Simulation summary

binary-encounter-Bethe (BEB) theory on G0W0 levels//ωB97X-D3(BJ) predicts that gaseous PMe2(SiMe3) (name: dimethyl(trimethylsilyl)phosphine) (remark: not checked against measurements) has a total electron-impact ionization cross section at 70 eV of 24.1 Å², a total electron-impact ionization cross section at 100 eV of 22.8 Å², a total electron-impact ionization cross section at 200 eV of 17.4 Å², a total electron-impact ionization cross section at 500 eV of 9.90 Å² and a total electron-impact ionization cross section at 1000 eV of 5.92 Å².

binary-encounter-Bethe (BEB) theory on G0W0 levels//ωB97X-D3(BJ) gives gaseous Pt(CO)2 (name: dicarbonylplatinum) (remark: not checked against measurements) a total electron-impact ionization cross section at 70 eV of 13.3 Å², a total electron-impact ionization cross section at 100 eV of 13.2 Å², a total electron-impact ionization cross section at 200 eV of 10.9 Å², a total electron-impact ionization cross section at 500 eV of 6.64 Å² and a total electron-impact ionization cross section at 1000 eV of 4.09 Å².

binary-encounter-Bethe (BEB) theory on G0W0 levels//ωB97X-D3(BJ) predicts that gaseous Zn(SH)2 (name: bis(sulfanyl)zinc) (remark: not checked against measurements) has a total electron-impact ionization cross section at 70 eV of 11.3 Å², a total electron-impact ionization cross section at 100 eV of 10.8 Å², a total electron-impact ionization cross section at 200 eV of 8.59 Å², a total electron-impact ionization cross section at 500 eV of 5.23 Å² and a total electron-impact ionization cross section at 1000 eV of 3.27 Å².

binary-encounter-Bethe (BEB) theory on G0W0 levels//ωB97X-D3(BJ) gives gaseous OsF3 (name: osmium trifluoride) (remark: not checked against measurements) a total electron-impact ionization cross section at 70 eV of 8.46 Å², a total electron-impact ionization cross section at 100 eV of 8.82 Å², a total electron-impact ionization cross section at 200 eV of 7.85 Å², a total electron-impact ionization cross section at 500 eV of 5.08 Å² and a total electron-impact ionization cross section at 1000 eV of 3.21 Å².

binary-encounter-Bethe (BEB) theory on G0W0 levels//ωB97X-D3(BJ) predicts that gaseous RuO2I (name: iododioxoruthenium) (remark: not checked against measurements) has a total electron-impact ionization cross section at 70 eV of 12.7 Å², a total electron-impact ionization cross section at 100 eV of 12.5 Å², a total electron-impact ionization cross section at 200 eV of 10.1 Å², a total electron-impact ionization cross section at 500 eV of 6.08 Å² and a total electron-impact ionization cross section at 1000 eV of 3.72 Å².

binary-encounter-Bethe (BEB) theory on G0W0 levels//ωB97X-D3(BJ) predicts that gaseous Ni(OMe)2 (name: dimethoxonickel) (remark: not checked against measurements) has a total electron-impact ionization cross section at 70 eV of 13.0 Å², a total electron-impact ionization cross section at 100 eV of 13.2 Å², a total electron-impact ionization cross section at 200 eV of 11.5 Å², a total electron-impact ionization cross section at 500 eV of 7.43 Å² and a total electron-impact ionization cross section at 1000 eV of 4.71 Å².

binary-encounter-Bethe (BEB) theory on G0W0 levels//ωB97X-D3(BJ) gives gaseous Mn(NH2)(CO)3 (name: amidotricarbonylmanganese) (remark: not checked against measurements) a total electron-impact ionization cross section at 70 eV of 15.6 Å², a total electron-impact ionization cross section at 100 eV of 16.0 Å², a total electron-impact ionization cross section at 200 eV of 13.8 Å², a total electron-impact ionization cross section at 500 eV of 8.74 Å² and a total electron-impact ionization cross section at 1000 eV of 5.47 Å².